Calculated properties

According to HSE, Ba2LaTaO6 (space group R-3) (uniaxial [1-100] strain of +2.4%) has an average volume per atom of 16.2 A^3/atom.
According to GAM, LaPdMnGe2 (space group I-4m2) has a N(E) within ~0.2 eV of EF of 0.452 states/eV per atom, a DOS spin polarization near EF of -14.03 % and a maximum local spin moment of 3.914 μ_B.
At the HSE level, Zr2N2O (space group C2/m) shows a calculated lowest direct band-gap energy E_dir of 3.728 eV.
According to r²SCAN+D3(BJ), ZrTaSeTe3 (space group P3m1) (-0.5% biaxial strain in the (0001) plane) has a lattice strain perpendicular to the (0001) planes of 0.256 %.
According to rev-vdW-DF2, LaCo2Ge2 (space group I4/mmm) has a lowest zone-center optical phonon frequency (negative if imaginary) of 130.9 cm^-1.
According to TM, MgNbAl4 (space group F-43m) has a N(E) within ~0.2 eV of EF of 0.747 states/eV per atom.
At the r²SCAN level, ScRuCoIn (space group F-43m) shows an average volume per atom of 15.6 A^3/atom.
At the SCAN+rVV10 level, TiRhPdCu (space group Pmmm) shows a N(E) within ~0.2 eV of EF of 0.200 states/eV per atom and a mean Fermi velocity ⟨vF⟩ of 3.882 10⁵ m/s.